DFT results

According to PBEsol, rutile-type CaCl2 has a highest Gamma-point phonon wavenumber of the calculated cell of 249.0 cm⁻¹.